Simulation summary

According to MACE-MPA-0 (machine-learned potential), MnFeGe2 [P4/mmm] (-1.5% biaxial strain in the (100) plane) has an E_strain of 2.808 meV/atom and a half-trace of the in-plane stress tensor (compression negative) of -2.542 GPa.
At the Stillinger-Weber (force field) level, Zn5CdSSe5 [P3m1, no. 156] (ε_[11-20] = -1.6%, uniaxial) shows an E_strain of 1.501 meV/atom and a uniaxial normal stress (compression negative) of -1.272 GPa.
According to SevenNet-l3i5 (machine-learned potential), TiCoNi2 intermetallic [P4/mmm, no. 123] (biaxial ε∥ = -1%, (001) plane) has an E_strain of 1.987 meV/atom and a half-trace of the in-plane stress tensor (compression negative) of -2.795 GPa.
At the MACE-MPA-0 (machine-learned potential) level, PdCu2Al3 [P4/mmm] (-1.6% biaxial strain in the (001) plane) shows an E_strain of 1.942 meV/atom and a half-trace of the in-plane stress tensor (compression negative) of -1.287 GPa.
At the PET-OMat-S (machine-learned potential) level, TiW2Mo4Al intermetallic [R3m, no. 160] (ε_[0001] = +1%, uniaxial) shows an E_strain of 1.118 meV/atom and a uniaxial normal stress (compression negative) of 2.237 GPa.
According to r²SCAN, the gallium aluminum arsenide GaAl2As3 [P3m1, no. 156] (under biaxial strain of +3.6% in the (0001) plane, other dimensions fixed) (remark: doubtful: two programs disagree under PBEsol) has an E_strain of 31.85 meV/atom.
At the MACE-MPA-0 (machine-learned potential) level, paramontroseite VO2 [Pnma, no. 62] (biaxial ε∥ = -2.4%, (010) plane) (remark: doubtful: it relaxed to a cell whose proportions differ from the given one's by over 8%) shows an E_strain of 8.598 meV/atom and a half-trace of the in-plane stress tensor (compression negative) of -5.016 GPa.
According to GGA-PBEsol, the barium strontium iodide Ba2SrI6 [P-62m, no. 189] (ε_[11-20] = -1.6%, uniaxial) has an E_strain of 0.939 meV/atom and a uniaxial normal stress (compression negative) of -0.485 GPa.
At the MACE-MPA-0 (machine-learned potential) level, the lithium barium bismuth antimonide Li2Ba2BiSb [Imma, no. 74] (under biaxial strain of +2% in the (001) plane, other dimensions fixed) shows an E_strain of 5.455 meV/atom and a half-trace of the in-plane stress tensor (compression negative) of 1.300 GPa.
At the r²SCAN level, the calcium vanadium oxide CaV2O6 [C2/m, no. 12] (biaxial ε∥ = -1.2%, (001) plane) shows an E_strain of 1.464 meV/atom and a half-trace of the in-plane stress tensor (compression negative) of -1.178 GPa.
According to SevenNet-0 (machine-learned potential), the yttrium scandium aluminum nitride YSc2Al2N5 [R3m, no. 160] (biaxial ε∥ = -3%, (0001) plane) has an E_strain of 28.43 meV/atom and a half-trace of the in-plane stress tensor (compression negative) of -14.39 GPa.
At the SevenNet-0 (machine-learned potential) level, YTeF [P6_3/mmc, no. 194] (ε_[11-20] = +2.4%, uniaxial) shows an E_strain of 2.043 meV/atom and a uniaxial normal stress (compression negative) of 1.129 GPa.
According to PET-OMat-S (machine-learned potential), the zirconium iridium nickel silicide Zr2IrNi3Si4 [P-4m2, no. 115] (biaxial ε∥ = -0.5%, (001) plane) has an E_strain of 0.401 meV/atom and a half-trace of the in-plane stress tensor (compression negative) of -0.893 GPa.
According to PET-OMAD-S+D3(BJ) (machine-learned potential), Mg2CdS2Te [Cmc21] (+4.5% biaxial strain in the (001) plane, other dimensions held) has an E_strain of 34.35 meV/atom and a half-trace of the in-plane stress tensor (compression negative) of 4.412 GPa.
At the PBEsol+D3(BJ) level, the strontium calcium bromide Sr2CaBr6 [C2/m, no. 12] (ε_[001] = +1.5%, uniaxial) shows an E_strain of 0.668 meV/atom and a uniaxial normal stress (compression negative) of 0.493 GPa.
According to r²SCAN, cubic SnSrO3 [Pm-3m, no. 221] (under biaxial strain of +3% in the (111) plane, other dimensions fixed) has an E_strain of 26.50 meV/atom and a half-trace of the in-plane stress tensor (compression negative) of 10.24 GPa.
At the PET-MAD-S 1.6 (machine-learned potential) level, SnSiGeO6 [P1, no. 1] (biaxial ε∥ = +0.8%, (010) plane) shows an E_strain of 0.349 meV/atom and a half-trace of the in-plane stress tensor (compression negative) of 0.450 GPa.
At the rev-vdW-DF2 level, InGeTe3 [R-3] (-1.5% biaxial strain in the (0001) plane) shows an E_strain of 3.952 meV/atom and a half-trace of the in-plane stress tensor (compression negative) of -1.310 GPa.
At the PET-OMAD-S (machine-learned potential) level, SrLaAgSe3 [C2/m] (+1.5% biaxial strain in the (010) plane, other dimensions held) shows an E_strain of 3.289 meV/atom and a half-trace of the in-plane stress tensor (compression negative) of 1.258 GPa.
According to SevenNet-l3i5 (machine-learned potential), Sr6TaO8 [Fm-3m] (-2% biaxial strain in the (001) plane) has an E_strain of 6.223 meV/atom and a half-trace of the in-plane stress tensor (compression negative) of -2.886 GPa.
According to r²SCAN, Pb6S2SeTe3 [Pmmm, no. 47] (biaxial ε∥ = -1.5%, (001) plane) has an E_strain of 4.251 meV/atom and a half-trace of the in-plane stress tensor (compression negative) of -1.477 GPa.
According to SevenNet-l3i5 (machine-learned potential), TiCo5Al4 intermetallic [P4/mmm, no. 123] (ε_[110] = +1%, uniaxial) has an E_strain of 0.729 meV/atom and a uniaxial normal stress (compression negative) of 1.947 GPa.
At the rev-vdW-DF2 level, the zirconium titanium tin sulfide ZrTiSnS6 [R3, no. 146] (biaxial ε∥ = +1%, (0001) plane) shows an E_strain of 1.748 meV/atom and a half-trace of the in-plane stress tensor (compression negative) of 1.412 GPa.
According to r²SCAN, kesterite SnZnCu2Se4 [I-4, no. 82] (biaxial ε∥ = +0.75%, (110) plane) has an E_strain of 0.912 meV/atom and a half-trace of the in-plane stress tensor (compression negative) of 0.840 GPa.